Computed values

Ca2SnO4 in Pbam; HSE06; longest O bond length in the first coordination shell 2.523 Å
CH4N2O in P21212, orthorhombic, pressurized to 0.5 GPa; rVV10; longest O bond length in the first coordination shell 1.272 Å; volumetric change -4.737 %